Task: estimate the r2SCAN result for Zr2IrSn (Pmn21).
Answer: ρ 9.72 g/cm3, energy above the lowest-energy combination of other phases 95 meV/atom, cohesive energy of the solid 6.15 eV per atom and DOS at the Fermi level 0.70 per eV per atom